Calculated properties

[DFT (r2SCAN)] Mo3Sc2O12 (Pbcn): percentage change in lattice constant a for a volume change of 1% = 0.60, Δb/b (%) per 1% ΔV/V = 0.17, axial strain εc (%) at a volume strain of 1% = 0.23